{"formula": "SrInSnH", "sg": "P3m1, trigonal", "xc": "PBEsol", "heat of formation [eV atom⁻¹]": -0.4}
{"formula": "Hf2ZrN2", "sg": "R-3m, rhombohedral", "xc": "rev-vdW-DF2", "heat of formation [eV atom⁻¹]": -1.7}
{"formula": "Cu2InAlSe2S2", "sg": "P1", "xc": "r2SCAN", "heat of formation [eV atom⁻¹]": -0.7}
{"formula": "La2RhAu", "sg": "R3m, rhombohedral", "xc": "HSE06", "heat of formation [eV atom⁻¹]": -0.8}